DFT results

compound	case	theory	remark	Ga 2p core-level binding energy shift relative to the Ga average in the defect-free film [eV]
low-density amorphous InGaZnO₄ (5.24 g/cm³)	Ga atom (neighbours O at 1.75, 1.77 and 1.79 Å; nearest metal Zn at 3.19 Å; 2.48 Å from the defect) at an O vacancy (charge +2; the missing O was bonded to 2 In and 1 Ga; nearest metals In at 2.4 Å, Ga at 2.5 Å, In at 2.6 Å, Ga at 3.2 Å and In at 3.4 Å)	r2SCAN ΔSCF	not checked against measurements; a learned potential made the glass; without the cell's charged background, about 0.2 eV higher per unit of positive charge	1.62